Simulation summary

Sc2SnN, (11-20) film, about 10 Å thick (on the ordered crystal's own axes), with Al for the outermost Sc by HSE06 => theoretical band gap 0.0 eV
ZnHf₂C [R-3m] by r2SCAN => theoretical band gap 0.0 eV